Simulation summary

Within optB88-vdW, Ti<sub>6</sub>ReMoNi<sub>4</sub> (I4/mmm, no. 139) (remark: doubtful: the cell and its end members may not have kept one structure) is found to have an energy of mixing from Ti3MoNi2 and Ti3ReNi2 in the P4/mmm structure of -4.769 meV/atom.